r2SCAN+U, with PBEsol+U's ε∞ run on Sr2MnO4 in I4/mmm finished: highest Γ-point phonon frequency including LO–TO splitting = 687 1/cm, static birefringence = 1.37
r²SCAN run on tetragonal AlGaMn2Si2 in P4mm, no. 99, (110) slab, no spin finished: WF = 4.36 eV
r²SCAN run on hexagonal lutetium scandium oxide (LuScO3) in P6_3cm, no. 185 finished: ρ_calc = 6.89 g cm⁻³, decomposition energy ΔEd (compound minus competing phases) = 45 meV per atom, E_coh per atom = 7.19 eV atom⁻¹
r²SCAN run on orthorhombic vanadium hemicarbide (V2C) in Pnma, no. 62, (001) slab finished: WF = 3.82 eV
r²SCAN run on trigonal ThGa2BeN4 in P3_121, no. 152, (11-22) slab (remark: may be polar) finished: E_surf = 1.46 J/m^2
r²SCAN run on Hf5VC6 in C2/m finished: ΔEf = -0.92 eV atom⁻¹
r²SCAN run on monoclinic NaGeTe2 in P2/m, no. 10 finished: cell volume per atom = 33.0 Å³ per atom
r2SCAN+U run on Cs2Cu2Mo3O12 in P212121 finished: shear modulus = 20 GPa, elastic modulus (E) = 49 GPa
r²SCAN run on orthorhombic Bi3Rh2CoHf3 in Imm2, no. 44 finished: ΔEf = -0.59 eV atom⁻¹
r²SCAN run on cubic GaCoIr2 in Fm-3m, no. 225 finished: magnetic moment = 0.66 μB per atom
phonons alone in r2SCAN, at 300 K run on ScZr4C4O in I4/m, spin-orbit: if heavy finished: intrinsic (phonon-limited) resistivity ρ at 300 K = 18.10 μΩ-cm, electron MFP at 300 K (r²SCAN, incl. SOC correction if any) = 12.9 nm
r²SCAN run on tetragonal VCuLi2S4 in I-42m, no. 121 finished: ρ_calc = 2.76 g cm⁻³, decomposition energy ΔEd (compound minus competing phases) = 57 meV per atom, E_coh per atom = 3.97 eV atom⁻¹
r²SCAN run on trigonal ZrBeTe in P-3m1, no. 164 finished: shear modulus = 25 GPa, elastic modulus (E) = 63 GPa
r²SCAN run on tetragonal Pd5Ni2 in I4/mmm, no. 139 finished: shear modulus = 64 GPa, elastic modulus (E) = 172 GPa
r2SCAN+rVV10 run on orthorhombic HfRaSe3 in Pnma, no. 62, temperature: 300 finished: r2SCAN BTE lattice thermal conductivity along c at 300 K = 0.48 W m⁻¹ K⁻¹
r²SCAN run on HfNb5InSb in Pmm2 finished: magnetic moment = 0.00 μB per atom